Compound	Symmetry	Method	Remark	Dimensionless electron–phonon coupling λel-ph	Electronic MFP λe (T = 300 K) [nm]
K2SnTaO6	Fm-3m	r2SCAN	doubtful	0.108	8.137
SrNi3ZnAl	P2/m	r2SCAN	-	0.294	7.880
Ti2Nb2CN3	Imm2	r2SCAN	-	1.195	2.363
monoclinic Al2Ti	P2/m, No. 10	PBEsol	-	0.275	7.578